{"formula": "freestanding (111)-oriented ZrO2 thin film 6 cation layers thick, cut from the ferroelectric orthorhombic Pca2_1 phase", "case": "polar axis c, with 1 × (OH⁻ added on the positive face and H⁺ added on the negative face) per 46 Å² cell", "xc": "r²SCAN+rVV10", "remark": "not checked against measurements", "surface energy (mean of both faces, relative to the crystal and free H2O at 0 K) [J/m2]": 1.17, "energy relative to the bulk monoclinic (P21/c) phase and free H2O at 0 K [meV per cation]": 312.6, "energy of the crystal that it was cut from relative to the bulk monoclinic (P21/c) phase [meV per cation]": 34.8, "energy change from the bare film (per pair of charges put on the faces, taking up H2O, negative if favorable) [eV]": -2.581}
{"formula": "freestanding (101)-oriented tetragonal Hf0.5Zr0.5O2 (P42/nmc) thin film with a thickness of 3 cation layers", "case": "indexed on a 3.6 × 3.6 × 5.2 Å cell, Hf and Zr in alternate planes, with 4 × (O replaced by 2 F) on each face per 45 Å² cell", "xc": "r²SCAN+rVV10", "remark": "not checked against measurements; it may have no barrier to the lower form; only metastable", "surface energy (mean of both faces, relative to the crystal and free HF and H2O at 0 K) [J/m2]": -0.70, "energy relative to the bulk monoclinic (P21/c) phase and free HF and H2O at 0 K [meV per cation]": -235.6, "energy above the lowest structure found for this film [meV per cation]": 178, "magnitude of the difference between its faces' vacuum levels [eV]": 0.05}
{"formula": "freestanding (112)-oriented tetragonal HfO2 (P42/nmc) thin film with a thickness of 7 cation layers", "case": "indexed on a 3.6 × 3.6 × 5.2 Å cell, bare", "xc": "HSE06 on r²SCAN+rVV10 geometries", "remark": "not checked against measurements", "surface energy (mean of both faces) [J/m2]": 1.51, "magnitude of the difference between its faces' vacuum levels [eV]": 0.00}